Calculated properties

Q: What does GGA-PBEsol give for La2NiCu [Amm2]?
A: The density of states within about 0.2 eV of the Fermi energy is 1.000 states/eV per atom and the Fermi-surface average of v_F is 2.956 10⁵ m/s.

Q: What does SCAN+rVV10 give for Pb4CdS3Se2 [R3m] (remark: doubtful: it includes the strain energy of another functional's geometry)?
A: The enthalpy of formation is -0.60 eV per atom.

Q: What does BEEF-vdW give for Ru4RhNi [P3m1] (at a pressure of 2.5 GPa)?
A: The mean atomic volume is 13.5 Å³/atom.

Task: estimate the r²SCAN result for LuGa2Al2 [I4/mmm].
Answer: density 6.677 g/cm^3, ⟨d_NN⟩ 2.612 Å, lattice constant a 4.059 Å, lattice constant c 11.12 Å and mean Lu-site bond distance (CN = 16) 3.277 Å

Q: What does GLLB-SC give for Pb6STe5 [C2/m] (biaxial ε_∥ = -1%, (010) plane) (remark: doubtful)?
A: The hole effective mass m_h* harmonically averaged over directions is 0.152 m0.

Q: What does GGA-PBEsol give for Ti4AsSb2Bi [P2/m] (keeping the Sc4AsSb2Bi lattice)?
A: The density of states within about 0.2 eV of the Fermi energy is 0.850 states/eV per atom.

Q: What does r2SCAN+D3(BJ) give for HfSnSe2Te2 [P3m1]?
A: The mean atomic volume is 28.7 Å³/atom.

Task: estimate the GGA-PBEsol result for Hf3FeCo2 [P-3m1].
Answer: mean atomic volume 15.2 Å³/atom